Q: What does DFT-HSE06 give for the (11-20) face of Ni3GeSi [P-6m2, No. 187] (film 5.7 angstroms in thickness) (remark: doubtful: it includes the strain energy of another functional's geometry)?
A: The surface energy is 1.68 J/m^2.

Q: What does DFT-PBEsol give for the (110) face of Au4Sn2Bi3 [C2/m, No. 12] (film 7.9 angstroms in thickness)?
A: The surface energy is 0.51 J/m^2.

Task: estimate the PBEsol+D3 result for the (100) surface of K4OBr2 [I4/mmm] (10.2 Å film) (remark: doubtful: it includes the strain energy of another functional's geometry).
Answer: surface energy 0.36 J/m^2

Q: What does MACE-MPA-0 (machine-learned potential) give for the (010) face of Ca2MnBiO6 [C2/m, No. 12] (film 5.6 angstroms in thickness) (remark: not the ground state)?
A: The surface energy is 0.85 J/m^2.

Q: What does DFT-PBEsol give for the (0001) face of Au (gold) (film 9.8 angstroms in thickness)?
A: The surface energy is 0.99 J/m^2.
When Au (Fm-3m) is measured, the mean surface energy is 1.4 J/m² (solid-vapor).

Task: estimate the PET-OMat-S (machine-learned potential) result for the (010) face of HgZn4S2Te3 [Cm, No. 8] (film 6.2 angstroms in thickness).
Answer: surface energy 0.21 J/m^2

Q: What does DFT-HSE06 give for the (010) face of TaAu5 [Amm2, No. 38] (film 4.2 angstroms in thickness) (remark: doubtful: it includes the strain energy of another functional's geometry)?
A: The surface energy is 1.21 J/m^2.

Q: What does BEEF-vdW give for the (101) surface of NiFe [I41/amd] (12.5 Å film) (remark: doubtful: it includes the strain energy of another functional's geometry)?
A: The surface energy is 2.41 J/m^2.

Q: What does DFT-HSE06 give for the (010) face of MgCdHgTe3 [Cm, No. 8] (film 6.9 angstroms in thickness)?
A: The surface energy is 0.25 J/m^2.

Q: What does MACE-MPA-0 (machine-learned potential) give for the (11-20) face of TiVInC [P63mc, No. 186] (film 4.6 angstroms in thickness)?
A: The surface energy is 2.02 J/m^2.

Task: estimate the SevenNet-l3i5 (machine-learned potential) result for the (0001) face of trigonal tellurium [P3121, No. 152] (film 7.9 angstroms in thickness).
Answer: surface energy 0.19 J/m^2

Q: What does DFT-HSE06 give for the (11-20) surface of HgZn4SeTe4 [R3m] (6.4 Å film)?
A: The surface energy is 0.23 J/m^2.

Task: estimate the vdW-DF-C09 result for the (11-20) face of SrMgPd2 [R-3m, No. 166] (film 9.0 angstroms in thickness).
Answer: surface energy 1.17 J/m^2

Task: estimate the DFT-PBEsol result for the (110) surface of La3Pt4Ge2 [C2/m] (8.0 Å film).
Answer: surface energy 1.27 J/m^2

Q: What does MS-B86bl give for the (10-11) face of Au2SnSb2 [R-3m, No. 166] (film 10.6 angstroms in thickness) (remark: doubtful: it includes the strain energy of another functional's geometry)?
A: The surface energy is 0.69 J/m^2.

Q: What does DFT-HSE06 give for the (110) face of Au6Ag2Ge [Cmmm, No. 65] (film 13.8 angstroms in thickness) (remark: doubtful: it includes the strain energy of another functional's geometry)?
A: The surface energy is 0.79 J/m^2.

Q: What does DFT-PBEsol give for the (001) face of AgCuO2 [P21/c, No. 14] (film 7.2 angstroms in thickness)?
A: The surface energy is 0.93 J/m^2.

Task: estimate the DFT-r2SCAN result for the (101) face of Cu2SiSe4 [I-42m, No. 121] (film 18.9 angstroms in thickness).
Answer: surface energy 0.31 J/m^2

Task: estimate the PBEsol+D3 result for the (11-20) face of Sr2AsI [R-3m, No. 166] (film 18.2 angstroms in thickness) (remark: doubtful: it includes the strain energy of another functional's geometry).
Answer: surface energy 0.82 J/m^2

Task: estimate the SOGGA result for the (001) face of Ag4Cu [Cmcm, No. 63] (film 4.0 angstroms in thickness) (remark: doubtful: it includes the strain energy of another functional's geometry).
Answer: surface energy 1.28 J/m^2

Task: estimate the DFT-PBEsol result for the (11-20) surface of V4InGaC2 [P-6m2] (5.9 Å film).
Answer: surface energy 2.72 J/m^2

Task: estimate the SOGGA result for the (110) face of IrRh3 [Pmmm, No. 47] (film 4.4 angstroms in thickness) (remark: doubtful: it includes the strain energy of another functional's geometry).
Answer: surface energy 2.66 J/m^2

Task: estimate the DFT-HSE06 result for the (110) surface of MoRuAl [I4mm] (6.2 Å film) (remark: doubtful: it includes the strain energy of another functional's geometry).
Answer: surface energy 2.66 J/m^2

Task: estimate the DFT (LDA) result for the (010) face of Ga4NP2As [Cm, No. 8] (film 9.3 angstroms in thickness) (remark: doubtful: it includes the strain energy of another functional's geometry).
Answer: surface energy 0.78 J/m^2